{"formula": "PH₂ adsorbate on a Mo/Si-terminated (110) slab of tetragonal MoSi₂", "xc": "rev-vdW-DF2", "remark": "this method missed its lab check", "E_f (vs. PH₃(g), H₂(g)) [eV]": -1.20}
{"formula": "Sb on Si's site near the interface of SiO2 on Si(001) (model 3)", "case": "1.2 Å into the amorphous SiO2 from interface 2, at a site bonded to 4 O, Fermi level at the VBM of Si, against rhombohedral Sb and Si", "xc": "DFT-HSE06", "remark": "one site in one model; includes a wider rearrangement of the stack; not converged with the cell's size; not checked against measurements", "formation energy for a defect charge of +1 [eV]": 4.86, "formation energy for a defect charge of 0 [eV]": 5.34}